Simulation summary

- Si(111):H with one H per top Si, etch step F2(g) → F (on a further Si) + F (on the site's own Si), with the surface's Si-Si (the named bond) and Si-Si parted (the first reaction of F2 near the Si-Si back bond of (*Si)2SiF2; once the site has reacted with 1 HF), 1.15 nm² cell: RPBE//r2SCAN+rVV10 (remark: not checked against measurements) adsorption energy of the reactant in the initial state, negative when bound 0.09 eV, reaction energy relative to the separated reactants -5.29 eV
- hydroxylated α-cristobalite SiO₂(101) with 4.9 single silanols per nm², reaction O-SiMe2(NMe2)* + H → O-SiMe(NMe2)* + CH4 (ligand's removal by a hydrogen atom; following O-H* + SiMe2(NMe2)2 → O-SiMe2(NMe2)* + HNMe2; the grafted Si is bonded to one O of the surface), 1.63 nm² cell: ωB97M-V//r2SCAN+rVV10 with a CCSD(T) cluster correction (remark: not checked against measurements) ΔE_ads before reaction (negative if bound) 0.02 eV, net reaction energy including product desorption, from separated reactants to separated products -0.55 eV, energy of reaction from isolated reactants to adsorbed products, before any product desorbs -0.74 eV, energy cost of desorbing the gaseous product from the surface 0.19 eV